Simulation summary

Within PBEsol, ordered Cr₃Sn₀.₅Si₀.₅ in P3 is found to have a calculated band gap of 0.00 eV. ordered Mg₀.₂₅Cd₀.₇₅Te in R3m was studied in r2SCAN, where its calculated lowest direct bandgap equals 1.452 eV. FePd₂Zn in I4/mmm (spins 90° spiral) was studied in PBEsol, where its avg. NN distance rNN equals 2.635 Å. Sr₅Ga₅Sn in P6̄m2 was studied in MS-PBEl (remark: doubtful: it includes the strain energy of another functional's geometry), where its heat of formation equals -0.48 eV atom⁻¹.